First-principles data

PBEsol predicts that B2MgN4Si [I-42m] has a bulk modulus of 262 GPa. r2SCAN+D3(BJ)-ATM gives Mg5S3SeTe [Imm2] (at 1 GPa) a theoretical band gap of 2.30 eV. r2SCAN+D3(BJ) predicts that BaBiFSr [P4/nmm] (using the BaCaBiF cell parameters) has a theoretical band gap of 0.94 eV. PBEsol gives CdMgSTe [P3m1] (-0.5% [0001] uniaxial strain) an energy relative to the unstrained cell of 0.129 meV/atom and a uniaxial stress, positive in tension of -0.269 GPa. r²SCAN gives NiSbTe [Pmn21] an electron-phonon coupling constant λ of 0.319 and an electrons' mean free path at 300 K of 8.382 nm. r2SCAN+rVV10 predicts that As3Ga4In3P4 [R3m] has a formation energy of -0.37 eV per atom. r²SCAN gives La3CuSnSe7 [P63] (-4.5% uniaxial strain along [11-20], other dimensions held) a lowest optical phonon at the zone centre (negative if imaginary) of 32.37 cm⁻¹. HSE06 gives AuIr2 [Fd-3m] a volume of 16.3 Å³ per atom.